Compound  Space group  System  Method  Change in formation energy at a hydrostatic volume change of +1.5% (charge 0) [meV]  Change in formation energy at +2% biaxial strain in the (001) plane in the most favourable orientation (charge 0) [meV]  Change in formation energy at +1% strain under uniaxial stress along [110] in the most favourable orientation (charge 0) [meV]
diamond cubic Si  Fd-3m  Pt on Si's site next to interstitial F, in its lowest form at each charge  HSE06  -102  -333  -141